Compound	System	Functional	Remark	Bader charge of Mg (average) [e]	Bader charge of Hf (average) [e]	Bader charge of Zr (average) [e]	Bader charge of O (average) [e]
tetragonal P42/nmc Hf0.5Zr0.5O2 with Mg substituting 3.12% of the cation sites and charge-compensating vacancies on 1.56% of the O sites	ε_xx = ε_yy = +3% referred to the polar phase's (111) plane, this phase's own lowest-energy orientation, one SQS realization, Zr16Hf15MgO63	r²SCAN+rVV10	the tetragonal cell is distorted, and is tetragonal only on average	1.77	2.73	2.69	-1.36